Simulation summary

With the study of a defect in HSE06 (on r2SCAN's structures), we obtain for barium on the cesium site in Cs2PtH6 in Fm-3m, No. 225 a donor level below the conduction-band bottom, by HSE06 of 0.48 eV and a defect's deepest level by HSE06, from the nearer band edge of 0.48 eV.